DFT results

transition-state theory on optB88-vdW//r2SCAN+rVV10 run on methylated amorphous SiO2 (a model of SiOCH), with 2.8 Si-CH3 and 1.4 OH per nm², dichlorodimethylsilane adsorbed, 1.45 nm² cell, gas at 10 Pa (remark: not checked against measurements; one patch of a glass that a learned potential made; the slab may have a lower form) finished: log10 θeq of the intact molecule at 250 °C, neglecting reactions = -5.7